DFT results

1. Ca8Pd2Bi [C2/m]: r2SCAN spectral width of the hyperbolic regime 0.00 eV, mean ε2 over 800–2500 nm (interband only, no Drude term) 31
2. ScNiIn [Pmma, orthorhombic]: r2SCAN avg. Bader charge (Sc) 1.51 e, avg. Bader charge (Ni) -1.14 e, avg. Bader charge (In) -0.37 e
3. Y$_5$SiS$_5$ [C2/m, monoclinic]: r2SCAN elastic tensor component C$_{46}$ -0.3 GPa
4. Sr$_2$HgBiAs [P2$_1$/m, monoclinic]: r2SCAN+rVV10 closest Hg–As contact distance 2.55 Å, closest Hg–Bi contact distance 2.89 Å, closest Sr–As contact distance 3.00 Å
5. ErSnGe [Cmcm, orthorhombic]: r2SCAN spectral width of the hyperbolic regime 0.00 eV, mean ε2 over 800–2500 nm (interband only, no Drude term) 32
6. CrPd$_{14}$Ge [P4/mmm, tetragonal]: r2SCAN volume 14.8 Å³ per atom
7. Y$_6$CuSe$_3$S$_2$ [C2/m, monoclinic]: r2SCAN intensity reflection coefficient at 450 nm 22 %, intensity reflection coefficient at 550 nm 36 %, intensity reflection coefficient at 633 nm 45 %, intensity reflection coefficient at 650 nm 46 %
8. NbGe [P2$_1$2$_1$2$_1$, orthorhombic]: r2SCAN optical absorption per unit volume of a small spherical particle in water between 400 and 700 nm 12 μm²/μm³, optical absorption per unit volume of a small spherical particle in water between 700 and 1350 nm 4.0 μm²/μm³